Computed values

Within r²SCAN+D4, cristobalite-type boron orthophosphate (I-4) (+1% uniaxial strain along [100]) (remark: doubtful) is found to have a hole effective mass m_h* harmonically averaged over directions of 3.638 m_0.